DFT results

With DFT-r2SCAN, we obtain for SrAg2SiS4 [I222] a me* of 0.30 m₀. With DFT-r2SCAN, we obtain for Ba2PdPt3In4 [P-4m2] a barium electric field gradient (Vzz) of -1.22 ×10²¹ V/m², an EFG asymmetry parameter η at the Ba site of 0.59, a modulus of the barium nuclear quadrupole coupling e²Qq/h of 6.96 MHz, a highest pure quadrupole resonance frequency of barium of 3.67 MHz, a palladium electric field gradient (Vzz) of 9.18 ×10²¹ V/m² and an EFG asymmetry parameter η at the Pd site of 0.00. With DFT-r2SCAN, we obtain for PaPt2Al [P63/mmc] a number of electrons in occupied 3p states per Al atom of 2.1 and a centre of gravity of the occupied Al 3p states with respect to the Fermi energy of -3.55 eV. Calculations on Ti6Fe5Ni [Cmmm] with DFT-r2SCAN yield a volume magnetization μ0M of 0.15 T and a DOS spin polarization at EF of 45 %. With DFT-r2SCAN, we obtain for Ba3Ir2Zn7 [I4/mmm] a N(EF) including spin-orbit coupling of 0.37 per eV per atom. With DFT-r2SCAN, we obtain for Ca3Zn2Ge3 [Cmcm] a density of states at the Fermi energy of 0.080 per eV per atom. With DFT-r2SCAN, we obtain for Hg2P2O7·2H2O [P-1] a shear modulus of 18.9 GPa, a Young's modulus of 49.3 GPa, a Poisson's ratio σ of 0.30, a crystallographic density Dx of 5.34 g/cc, an incompressibility K of 38.5 GPa and a Ranganathan–Ostoja-Starzewski anisotropy index of 0.80. With DFT-HSE06, we obtain for Rb2Zn5Sb4 [Cmcm] a calculated direct band gap of 0.71 eV and a calculated Eg (with SOC) of 0.00 eV. Calculations on BaLaScO4 [I4mm] with DFT-r2SCAN yield a number of electrons in occupied 5p states per Ba atom of 5.9, a DOS-weighted average of E − E_VBM over occupied Ba 5p states of -10.46 eV, a number of electrons in occupied 5d states per La atom of 1.2, a DOS-weighted average of E − E_VBM over occupied La 5d states of -1.96 eV, a number of electrons in occupied 4f states per La atom of 0.2 and a DOS-weighted average of E − E_VBM over occupied La 4f states of -1.25 eV. With DFT-r2SCAN, we obtain for BaSrCaMgSi2O8 [P3m1] a ratio of bulk modulus to shear modulus of 1.63, a longitudinal wave speed cL of 6.81 km/s, a shear wave velocity of 3.96 km/s, a mean sound velocity vm of 4.39 km/s, a Debye temperature (ΘD) of 560 K and a glass limit of κ_lat of 1.5 W/mK. Calculations on La3PdIn12 [P4/mmm] with DFT-r2SCAN yield a palladium electric field gradient (Vzz) of -0.95 ×10²¹ V/m², an EFG asymmetry parameter η at the Pd site of 0.00, a modulus of the palladium nuclear quadrupole coupling e²Qq/h of 15.2 MHz and a highest pure quadrupole resonance frequency of palladium of 4.56 MHz. With r2SCAN + SOC, we obtain for Cs4SnGe3Br12 [Im-3m] a spin-orbit-induced spin splitting in the valence band of 0.00 meV, a valence-band spin-splitting strength αv of 0.00 eV Å, a spin-orbit split-off energy of the conduction band of 0.26 eV, a spin-orbit-induced spin splitting in the conduction band of 0.00 meV and a conduction band spin splitting parameter αc of 0.00 eV Å. With r2SCAN+rVV10, we obtain for K4CuAgSb2 [C2/m] a NN Cu–Sb separation of 2.50 angstrom, a NN Ag–Sb separation of 2.68 angstrom and a NN K–Sb separation of 3.54 angstrom. With DFT-r2SCAN, we obtain for Ba2Pd6SnSb [C2/m] a shear modulus of 26.8 GPa, a Young's modulus of 71.0 GPa, a Poisson's ratio σ of 0.33, a crystallographic density Dx of 7.97 g/cc, an incompressibility K of 62.7 GPa and a Ranganathan–Ostoja-Starzewski anisotropy index of 0.68. With DFT-r2SCAN, we obtain for La4Rh4O11 [Pm] an E above hull of 94 meV/atom, an E_coh of 5.94 eV per atom and a crystallographic density Dx of 7.70 g/cc. With r2SCAN+U, we obtain for CaCuP2O7 [P-1] an E above hull of 24 meV/atom and a crystallographic density Dx of 3.59 g/cc.